First-principles data

At the r2SCAN level, trigonal Hf6PtSn (P-3) (under biaxial strain of +4.5% in the (0001) plane, other dimensions fixed) shows a calculated band gap of 0.00 eV.
According to B3PW91, tetragonal La2Ti2O5Se2 (I4/mmm) has a calculated smallest direct gap of 1.654 eV and a median energy of the optical transitions of 6.736 eV.
According to PBEsol, monoclinic MgGaSiN3 (Cc) has a mean electron mass of 0.30 electron masses.
At the LDA (VWN) level, SiH3Cl (Cmc21) shows a calculated band gap of 5.05 eV.
At the HSE06 level, tetragonal ordered Cs0.5Na0.5Br (P4/nmm) (-1.5% biaxial strain parallel to (001)) shows a lattice constant a of 5.376 Å, a lattice constant c of 10.68 Å, a density of 3.397 g/cm³, a mean distance to the nearest neighbour of 3.011 Å, a shortest distance from Na to its first shell of neighbours of 2.796 Å and a longest distance from Na to its first shell of neighbours of 2.852 Å.
At the r2SCAN+D3(BJ) level, monoclinic ordered CuVSe1.5S1.5 (Pm) (uniaxial strain ∥ [001]: -0.75%) shows a density of states within about 0.2 eV of the Fermi level of 0.539 states/eV per atom, an energy relative to the unstrained cell of 0.272 meV/atom and a uniaxial stress, positive in tension of -0.662 GPa.
According to PBEsol+D3, NaClF (I4/mmm) has an energy of formation of -1.97 eV per atom.
At the GW (G0W0@PBE) level, B3 AlAs (-3% biaxial strain parallel to (001)) shows a calculated smallest direct gap of 2.833 eV. Experimentally, unstrained AlAs (F-43m) has a smallest direct gap of 3.0 eV (300 K).
According to MACE-MPA-0 (machine-learned potential), InRuNi2C (P4/mmm) has a bulk modulus of 173 GPa.
According to LDA, orthorhombic URh2Si2 (Fmmm) (+2.25% biaxial strain parallel to (110)) has a net moment of 0.00 μB per atom.
At the r2SCAN level, nickeline (NiAs) (under biaxial strain of +3% in the (10-10) plane, other dimensions fixed) shows a density of states within about 0.2 eV of the Fermi level of 0.541 states/eV per atom, a mean Fermi velocity of 5.787 10⁵ m/s, an energy relative to the unstrained cell of 22.75 meV/atom and a mean in-plane stress, positive in tension of 8.185 GPa.
At the PBEsol level, monoclinic CuTi2Te4 (C2/m) shows a volume of 22.7 Å³ per atom.
According to r2SCAN+rVV10, trigonal MnRe2O8 (P-3m1) (+0.5% biaxial strain parallel to (0001)) (remark: not the ground state) has a strain normal to the (0001) plane of -1.614 %.
According to HSE06, orthorhombic PdAgCuO4 (Imma) (remark: doubtful) has a calculated band gap of 0.33 eV.
According to PBEsol, Sc5Bi4Se (I4/mmm) has a volume of 25.0 Å³ per atom.
At the WC level, Mn2Co3Ge (P-3m1) shows a calculated band gap of 0.00 eV.
According to PBEsol, orthorhombic Mg2HgS2Te (Imm2) (in the Cd2HgS2Te lattice) has an elastic Debye temperature of 212.3 K.
At the PET-OMAD-S+D3(BJ) (machine-learned potential) level, triclinic C3H6N8 (P-1) (external pressure of 1 GPa) shows a lowest optical phonon at the zone centre (negative if imaginary) of 57.70 cm⁻¹.
At the WC level, rhombohedral KFeF6 (R-3) (remark: doubtful) shows a hole mass (harmonic mean over directions) of 4.861 m_e.
According to PET-OMat-S (machine-learned potential), orthorhombic PbMgSn3Se2Te3 (Amm2) (-1% biaxial strain parallel to (001)) has an energy relative to the unstrained cell of 2.029 meV/atom and a mean in-plane stress, positive in tension of -1.093 GPa.
According to LDA, stannite Ag2CoSnS4 has a density of states within about 0.2 eV of the Fermi level of 0.513 states/eV per atom, a spin polarisation near the Fermi level of -80.69 % and a largest spin moment on one atom of 2.064 μB.
At the PET-OMat-S (machine-learned potential) level, tetragonal CaAuCd3 (I4mm) shows a lowest optical phonon at the zone centre (negative if imaginary) of 52.18 cm⁻¹.
At the PET-OMat-S (machine-learned potential) level, tetragonal VIr4Ge3 (I4/mmm) shows an energy of formation of -0.13 eV per atom.
At the PET-OMat-S (machine-learned potential) level, hexagonal WNi7 (P-6m2) (uniaxial strain ∥ [1-100]: -1.5%) shows a volume of 11.3 Å³ per atom.
According to HSE06+D3, cubic CSe (P213) has a density of 2.061 g/cm³, a mean distance to the nearest neighbour of 1.660 Å and a mean distance from the Se site to its first shell of neighbours of 1.660 Å.
At the r2SCAN level, monoclinic BeZnHg3Te5 (Pm) (-2% biaxial strain parallel to (001)) shows an energy relative to the unstrained cell of 6.446 meV/atom and a mean in-plane stress, positive in tension of -1.641 GPa.
According to PBEsol, Ba2SrCdTe4 (Imma) (Imma order with 46% unlike pairs) has an energy relative to the P2/m order of 0.137 meV/atom.
According to HSEsol, Ni2Fe2Co2Pd (Cm) (R3m order with 25% unlike pairs) (remark: doubtful: the cells may be in different spin or electronic states, so their differences needn't come from the stated change) has a density of states within about 0.4 eV of the Fermi level of 0.411 states/eV per atom, a spin polarisation near the Fermi level of -47.18 % and a largest spin moment on one atom of 3.225 μB.
According to evGW0@r2SCAN, Hf2ZrTiO8 (C2/m) (+1% biaxial strain in the (001) plane) has a calculated band gap of 4.74 eV.
At the PBEsol level, cubic Sc2Ni2Se7 (Fd-3m) shows an energy of formation of -0.84 eV per atom.
At the PET-MAD-S 1.6 (machine-learned potential) level, trigonal LaAgSeSO8 (P3m1) (-2.4% biaxial strain parallel to (0001)) shows a volume of 15.4 Å³ per atom.
At the vdW-DF2 level, W2HfS5Te (P3m1) (remark: doubtful: it includes the strain energy of another functional's geometry) shows an energy of formation of -0.79 eV per atom.